crystal, symmetry, case, functional, remark, result
Ta₃NbIr₅, Imm2, -, PBEsol+DMFT, -, maximum long-time d-shell magnetic moment in the paramagnetic phase 0.104 μB; largest unscreened (instantaneous) d-shell local moment 1.698 μB; quasi-particle mass in units of the bare band mass 1.018
RbMnP, P4/nmm, "v_P (q = 0), 24-atom cell", PBEsol+DMFT, -, maximum long-time d-shell magnetic moment in the paramagnetic phase 2.887 μB; largest unscreened (instantaneous) d-shell local moment 3.188 μB
NiAu₂Sb₆, P3̄1m, -, PBEsol+DMFT, -, maximum long-time d-shell magnetic moment in the paramagnetic phase 0.047 μB; largest unscreened (instantaneous) d-shell local moment 0.968 μB; quasi-particle mass in units of the bare band mass 1.055
KFeMo₂O₈, P3̄m1, "(101̄0) face, 4.9 Å film", PBEsol+DMFT, -, maximum long-time d-shell magnetic moment in the paramagnetic phase 3.322 μB; largest unscreened (instantaneous) d-shell local moment 3.515 μB
eta-manganese(II) nitride, -, "(110) face, 7.9 Å film", PBEsol+DMFT, not the ground state, maximum long-time d-shell magnetic moment in the paramagnetic phase 4.509 μB; largest unscreened (instantaneous) d-shell local moment 4.566 μB
CaRhCoP₂, I4̄m2, "Co_Rh (q = 0), 25-atom cell", PBEsol+DMFT, -, maximum long-time d-shell magnetic moment in the paramagnetic phase 0.488 μB; largest unscreened (instantaneous) d-shell local moment 1.432 μB
WP2, Cmc21, "Co substituting for W, 1 in 12", PBEsol+DMFT, -, maximum long-time d-shell magnetic moment in the paramagnetic phase 0.270 μB; largest unscreened (instantaneous) d-shell local moment 1.381 μB
TiMn₂O₆, P3̄1m, "(101̄0) face, 4.1 Å film", PBEsol+DMFT, not the ground state, maximum long-time d-shell magnetic moment in the paramagnetic phase 2.876 μB; largest unscreened (instantaneous) d-shell local moment 3.090 μB
HfSc₅Rh₄In₆, Amm2, -, PBEsol+DMFT, -, maximum long-time d-shell magnetic moment in the paramagnetic phase 0.029 μB; largest unscreened (instantaneous) d-shell local moment 1.178 μB; quasi-particle mass in units of the bare band mass 1.021
Ru₆NiCu₂Al₅, P4mm, -, PBEsol+DMFT, -, maximum long-time d-shell magnetic moment in the paramagnetic phase 0.315 μB; largest unscreened (instantaneous) d-shell local moment 1.522 μB
hexagonal vanadium diboride, -, "(101̄1) face, 15.6 Å film", PBEsol+DMFT, -, maximum long-time d-shell magnetic moment in the paramagnetic phase 0.196 μB; largest unscreened (instantaneous) d-shell local moment 1.780 μB; quasi-particle mass in units of the bare band mass 1.190
Ruddlesden-Popper Ba₂ZrO₄, I4/mmm, "Pd_Zr, 1 in 5", PBEsol+DMFT, -, maximum long-time d-shell magnetic moment in the paramagnetic phase 0.000 μB; largest unscreened (instantaneous) d-shell local moment 1.106 μB